The Be-N pair (Be_{In}–N_{P}) in indium monophosphide (InP) (charge +2, Cs symmetry, local vibrational mode: the 8th highest of 9 found about its light atoms, in a phonon gap) was studied in r²SCAN, where its mode KE fraction on one P (1.62 Å from defect N) equals 0.26, its fractional contribution of the defect's nitrogen atom to the kinetic energy of the mode equals 0.18, its fractional contribution of the defect's beryllium atom to the kinetic energy of the mode equals 0.10, its fraction of the mode's kinetic energy on a nearby In atom (larger contribution of 2 such atoms) equals 0.07, its fractional contribution of a nearby indium atom to the kinetic energy of the mode (lesser of 2 such contributions) equals 0.06 and its kinetic energy fraction of the mode localized on the larger contributor of the 2 P neighbors at 2.16 Å from the defect Be equals 0.06.
Within r²SCAN, Li on Ga's site next to Mn on Ga's site in wurtzite GaN [P63mc] (charge -2, Cs symmetry, local vibrational mode: the 8th highest of 8, in a phonon gap) is found to have a fractional contribution of the defect's lithium atom to the kinetic energy of the mode of 0.32, a normalized kinetic energy distribution (KED) weight in the mode for a neighboring N atom 2.13 Å away from the defect's Li of 0.28, a fraction of the mode's kinetic energy on a nearby Ga atom (larger contribution of 2 such atoms) of 0.08, a fractional contribution of a nearby gallium atom to the kinetic energy of the mode (lesser of 2 such contributions) of 0.08, a fractional contribution to the mode kinetic energy from a Mn atom in the neighbourhood of the defect of 0.05 and an angle between the c axis and the displacement of the defect Li atom of 71 °.
Within r²SCAN, Al on Y's site next to Ge on Y's site in cubic Y2O3 [Ia-3] (charge -1, C1 symmetry, local vibrational mode: the highest of 3 found about its light atoms, mainly a stretch of O-Al) is found to have a normalized kinetic energy distribution (KED) weight in the mode for a neighboring O atom 1.80 Å away from the defect's Al of 0.47, a fractional contribution of the defect's aluminum atom to the kinetic energy of the mode of 0.21, a fractional contribution to the mode kinetic energy from an O atom in the neighbourhood of the defect of 0.06, a normalized kinetic energy distribution (KED) weight in the mode for a neighboring O atom 1.82 Å away from the defect's Al of 0.02 and a displacement angle θ relative to ⟨110⟩ (defect Al) of 16 °.
The Sc-H pair (Sc_{Mg}–H_{i}) in magnesium monoxide (MgO) (charge 0, C3v symmetry, local vibrational mode: the 2nd highest of 2, 2-fold degenerate) was studied in r²SCAN, where its fractional contribution of the defect's hydrogen atom to the kinetic energy of the mode equals 0.96.
Within r²SCAN, the N-N pair (N_{O}–N_{O}) in quartz-type germanium oxide (charge +1, C1 symmetry, local vibrational mode: the 3rd highest of 5, in a phonon gap) is found to have a squared amplitude of the normalised mass-weighted eigenvector on a nearby O atom (highest value among 3 such atoms) of 0.33, a modal KE fraction (nearby O, 2nd highest value of 3) of 0.16, a kinetic energy distribution (KED) fraction for one of the two N atoms in the defect of 0.15, a mode kinetic energy fraction on the second of the defect's two N atoms of 0.14, a mode KE fraction on one Ge (1.96 Å from defect N) of 0.05 and a normalised kinetic energy distribution (KED) weight of the O atom contributing 3rd most to the mode out of 3 nearby of 0.04.
The Cl-P pair (Cl_{C}–P_{C}) in 4H-carborundum (4H polytype, charge 0, Cs symmetry, local vibrational mode: the 2nd highest of 3, in a phonon gap) was studied in r²SCAN, where its fractional contribution of the defect's phosphorus atom to the kinetic energy of the mode equals 0.26, its fraction of the mode's kinetic energy on a nearby C atom (larger contribution of 2 such atoms) equals 0.19, its fractional contribution of a nearby carbon atom to the kinetic energy of the mode (lesser of 2 such contributions) equals 0.14, its mode KE fraction on one Si (2.09 Å from defect P) equals 0.07, its kinetic energy fraction of the mode localized on the larger contributor of the 2 Si neighbors at 2.12 Å from the defect P equals 0.07 and its fraction of the mode's kinetic energy on a Si atom 2.12 Å from the defect's P atom (smaller fraction of 2 such atoms) equals 0.02.
F on O's site next to Na on Zn's site in wurtzite ZnO [P63mc] (charge 0, Cs symmetry, local vibrational mode: the highest of 2, shared by the defect's F and Na, in a phonon gap) was studied in r²SCAN, where its fractional contribution of the defect's fluorine atom to the kinetic energy of the mode equals 0.55, its fractional contribution of the defect's sodium atom to the kinetic energy of the mode equals 0.36 and its angle between the c axis and the displacement of the defect F atom equals 78 °.
The O-P pair (O_{Se}–P_{Se}) in 2H-tungsten(IV) selenide [P6_3/mmc, no. 194] (2H polytype, at the measured lattice, charge 0, C1 symmetry, local vibrational mode: the 2nd highest of 7) was studied in r²SCAN, where its fractional contribution of the defect's oxygen atom to the kinetic energy of the mode equals 0.96 and its angle between the c axis and the displacement of the defect O atom equals 84 °.
The Sn-C pair (Sn_{C}–C_{i}) in cubic diamond (carbon) (charge -1, Cs symmetry, local vibrational mode: the 2nd highest of 5 found about its light atoms) was studied in r²SCAN (remark: the defect has a further local mode, which wasn't calculated), where its fractional contribution of the defect's carbon atom to the kinetic energy of the mode equals 0.53, its modal kinetic energy fraction (one C at 1.37 Å from the defect C) equals 0.21, its modal kinetic energy fraction (one C at 1.39 Å from the defect C) equals 0.20, its modal kinetic energy fraction (one C at 1.32 Å from the defect C) equals 0.04 and its displacement angle θ relative to ⟨111⟩ (defect C) equals 12 °.
Within r²SCAN, the C-H pair (C_{O}–H_{i}) in hafnium dioxide (HfO2) [Pca2_1, no. 29] (charge +1, at a 3-fold site of O, C1 symmetry, local vibrational mode: the highest of 4, mainly a stretch of C-H) is found to have a fractional contribution of the defect's hydrogen atom to the kinetic energy of the mode of 0.93 and a fractional contribution of the defect's carbon atom to the kinetic energy of the mode of 0.07.
The C-C pair (C_{S}–C_{S}) in molybdenite (molybdenum(IV) sulfide) [P6_3/mmc, no. 194] (2H polytype, at the measured lattice, charge -2, D3h symmetry, local vibrational mode: the 2nd highest of 4, shared by the defect's C and C, 2-fold degenerate) was studied in r²SCAN, where its mode kinetic energy fraction on the second of the defect's two C atoms equals 0.46, its kinetic energy distribution (KED) fraction for one of the two C atoms in the defect equals 0.44, its kinetic energy fraction of the mode localized on the larger contributor of the 2 Mo neighbors at 2.03 Å from the defect C equals 0.03, its fraction of the mode's kinetic energy on a Mo atom 2.03 Å from the defect's C atom (smaller fraction of 2 such atoms) equals 0.03 and its mode KE fraction on one Mo (2.02 Å from defect C) equals 0.03.
Within r²SCAN, Li on Ga's site next to Si on Ga's site in beta-Ga2O3 [C2/m] (charge -1, at a 4-fold site of Ga and a 6-fold site of Ga, C1 symmetry, local vibrational mode: the highest of 4, mainly a stretch of O-Si) is found to have a normalized kinetic energy distribution (KED) weight in the mode for a neighboring O atom 1.61 Å away from the defect's Si of 0.57 and a fractional contribution of the defect's silicon atom to the kinetic energy of the mode of 0.38.
The Al-Na pair (Al_{Zn}–Na_{Zn}) in zinc-blende ZnS (charge 0, Cs symmetry, local vibrational mode: the 4th highest of 5 found about its light atoms, mostly of atoms other than the defect's Al) was studied in r²SCAN (remark: the defect has a further local mode, which wasn't calculated; may lie within the host's longitudinal optical band), where its normalized kinetic energy distribution (KED) weight in the mode for a neighboring S atom 2.27 Å away from the defect's Al equals 0.11, its mode kinetic energy fraction on S at 2.29 Å from the defect Al atom (higher value of 2 such neighbors) equals 0.11, its kinetic energy distribution (KED) fraction for the more weakly contributing of 2 S atoms located 2.29 Å from the defect Al equals 0.10, its normalized kinetic energy distribution (KED) weight in the mode for a neighboring S atom 2.22 Å away from the defect's Al equals 0.09, its squared amplitude of the normalised mass-weighted eigenvector on a nearby S atom (highest value among 3 such atoms) equals 0.08 and its modal KE fraction (nearby S, 2nd highest value of 3) equals 0.07.
Within r²SCAN, the Al-Si pair (Al_{Si}–Si_{Hf}) in zircon-type hafnium(IV) silicate (charge -2, C1 symmetry, local vibrational mode: the highest of 2, in a phonon gap) is found to have a normalized kinetic energy distribution (KED) weight in the mode for a neighboring O atom 1.73 Å away from the defect's Al of 0.36, a normalized kinetic energy distribution (KED) weight in the mode for a neighboring O atom 1.72 Å away from the defect's Al of 0.27, a fractional contribution of the defect's aluminum atom to the kinetic energy of the mode of 0.21 and an angle between the c axis and the displacement of the defect Al atom of 89 °.
Within r²SCAN, the C-Ge pair (C_{O}–Ge_{Al}) in alpha-aluminium oxide (charge +1, C1 symmetry, local vibrational mode: the only one) (remark: may lie within the host's longitudinal optical band) is found to have a fractional contribution of the defect's carbon atom to the kinetic energy of the mode of 0.83, a mode KE fraction on one Ge (1.86 Å from defect C) of 0.05, a normalized kinetic energy distribution (KED) weight in the mode for a neighboring Al atom 1.97 Å away from the defect's C of 0.03 and an angle between the c axis and the displacement of the defect C atom of 53 °.
Within r²SCAN, the Al-N pair (Al_{Hf}–N_{O}) in ordered Hf0.5Zr0.5O2 [Pc, no. 7] (polar orthorhombic phase, Hf and Zr in alternate (001) planes, charge +3, at a 3-fold site of O, C1 symmetry, local vibrational mode: the highest of 2) is found to have a fractional contribution of the defect's nitrogen atom to the kinetic energy of the mode of 0.58, a normalized kinetic energy distribution (KED) weight in the mode for a neighboring O atom 1.34 Å away from the defect's N of 0.26 and a normalized kinetic energy distribution (KED) weight in the mode for a neighboring O atom 1.35 Å away from the defect's N of 0.15.
Within r²SCAN, the Na-O pair (Na_{Ca}–O_{F}) in calcium difluoride (CaF2) [Fm-3m, no. 225] (charge +2, Cs symmetry, local vibrational mode: the 2nd highest of 2) (remark: the structure may be metastable in r2SCAN; the structure changed as it relaxed) is found to have a fractional contribution of the defect's oxygen atom to the kinetic energy of the mode of 0.56, a mode kinetic energy fraction on F at 1.76 Å from the defect O atom (higher value of 2 such neighbors) of 0.08, a kinetic energy distribution (KED) fraction for the more weakly contributing of 2 F atoms located 1.76 Å from the defect O of 0.08, a normalized kinetic energy distribution (KED) weight in the mode for a neighboring F atom 1.41 Å away from the defect's O of 0.04 and a displacement angle θ relative to ⟨110⟩ (defect O) of 0 °.
Within r²SCAN, the N-H pair (N_{S}–H_{i}) in 2H-tungsten(IV) sulfide (2H polytype, at the measured lattice, charge 0, C3v symmetry, local vibrational mode: the 4th highest of 4, 2-fold degenerate) is found to have a fractional contribution of the defect's nitrogen atom to the kinetic energy of the mode of 0.84 and a fractional contribution of the defect's hydrogen atom to the kinetic energy of the mode of 0.11.
Within r²SCAN, C on As's site next to interstitial H in zinc-blende AlAs [F-43m] (charge -2, C2v symmetry, local vibrational mode: the 11th highest of 14, mostly of atoms other than the defect's H and C, in a phonon gap) is found to have a mode kinetic energy fraction on Al at 1.98 Å from the defect C atom (higher value of 2 such neighbors) of 0.30, a kinetic energy distribution (KED) fraction for the more weakly contributing of 2 Al atoms located 1.98 Å from the defect C of 0.27, a mode kinetic energy fraction on Al at 1.79 Å from the defect H atom (higher value of 2 such neighbors) of 0.08, a kinetic energy distribution (KED) fraction for the more weakly contributing of 2 Al atoms located 1.79 Å from the defect H of 0.07, a fraction of the mode's kinetic energy on a nearby As atom (larger contribution of 2 such atoms) of 0.04 and a fractional contribution of a nearby arsenic atom to the kinetic energy of the mode (lesser of 2 such contributions) of 0.03.
The N-Si pair (N_{O}–Si_{La}) in hexagonal lanthanum(III) oxide [P-3m1, no. 164] (charge +3, at a 4-fold site of O, C1 symmetry, local vibrational mode: the 2nd highest of 5) was studied in r²SCAN, where its fractional contribution of the defect's silicon atom to the kinetic energy of the mode equals 0.47, its mode kinetic energy fraction on O at 1.63 Å from the defect Si atom (higher value of 2 such neighbors) equals 0.26, its kinetic energy distribution (KED) fraction for the more weakly contributing of 2 O atoms located 1.63 Å from the defect Si equals 0.26 and its angle between the c axis and the displacement of the defect Si atom equals 88 °.
Within r²SCAN, the C-Ge pair (C_{O}–Ge_{Zr}) in monoclinic zirconium oxide (charge +2, at a 3-fold site of O, C1 symmetry, local vibrational mode: the highest of 2, mainly a stretch of O-C) is found to have a fractional contribution of the defect's carbon atom to the kinetic energy of the mode of 0.67, a normalized kinetic energy distribution (KED) weight in the mode for a neighboring O atom 1.27 Å away from the defect's C of 0.29 and a normalized kinetic energy distribution (KED) weight in the mode for a neighboring O atom 1.29 Å away from the defect's C of 0.04.
Li on In's site in bixbyite In2O3 [Ia-3] (charge 0, C2 symmetry, local vibrational mode: the 3rd highest of 3, in a phonon gap) was studied in r²SCAN (remark: may lie within the host's longitudinal optical band), where its normalized kinetic energy distribution (KED) weight in the mode for a neighboring O atom 2.11 Å away from the defect's Li equals 0.25, its normalized kinetic energy distribution (KED) weight in the mode for a neighboring O atom 2.12 Å away from the defect's Li equals 0.25, its fractional contribution of the defect's oxygen atom to the kinetic energy of the mode equals 0.07, its modal KE fraction (O neighbor, 1.51 Å from defect O) equals 0.06 and its fractional contribution of the defect's lithium atom to the kinetic energy of the mode equals 0.05.
Within r²SCAN, the Al-H pair (Al_{Ti}–H_{i}) in antiferrodistortive strontium titanium oxide (charge 0, C1 but nearly Cs symmetry, local vibrational mode: the 3rd highest of 3, a bend or wag of H across its bond to O) (remark: the perfect host has unstable modes in r2SCAN; may lie within the host's longitudinal optical band) is found to have a fractional contribution of the defect's hydrogen atom to the kinetic energy of the mode of 0.52, a fraction of the mode's kinetic energy on a nearby O atom (larger contribution of 2 such atoms) of 0.15, a mode KE fraction on one Ti (2.22 Å from defect H) of 0.05, a normalized kinetic energy distribution (KED) weight in the mode for a neighboring O atom 0.97 Å away from the defect's H of 0.03, a fractional contribution of a nearby oxygen atom to the kinetic energy of the mode (lesser of 2 such contributions) of 0.02 and an angle between the c axis and the displacement of the defect H atom of 9 °.
Within r²SCAN, the Mg-O pair (Mg_{Ga}–O_{As}) in gallium monoarsenide (GaAs) (charge 0, Cs symmetry, local vibrational mode: the 4th highest of 4) (remark: may lie within the host's longitudinal optical band) is found to have a fractional contribution of the defect's magnesium atom to the kinetic energy of the mode of 0.51, a normalized kinetic energy distribution (KED) weight in the mode for a neighboring As atom 2.60 Å away from the defect's Mg of 0.08, a fractional contribution of the defect's oxygen atom to the kinetic energy of the mode of 0.06, a mode kinetic energy fraction on As at 2.64 Å from the defect Mg atom (higher value of 2 such neighbors) of 0.03, a kinetic energy distribution (KED) fraction for the more weakly contributing of 2 As atoms located 2.64 Å from the defect Mg of 0.03 and a kinetic energy fraction of the mode localized on the larger contributor of the 2 Ga neighbors at 1.97 Å from the defect O of 0.03.